DFT results

HSE06 hybrid DFT run on •C≡Si3 defect near the interface of SiO2 on polar-face 4H-SiC in model 3, 0.7 Å into the 4H-SiC from interface 2, the C face, (000-1), of 4H-SiC against SiO2, total charge 0, reaction: C• + H2 → C-H + H (remark: one path at one site in one model; this method missed its lab check) finished: initial-state energy relative to the isolated neutral dangling bond and gas-phase H2 = 0.15 eV, energy at the top of the minimum-energy path relative to the unreacted neutral dangling bond and isolated H2 = 0.44 eV, EFS relative to neutral DB + H2(g) = 0.20 eV, reaction energy ΔEr with non-interacting reactants and non-interacting products = 0.05 eV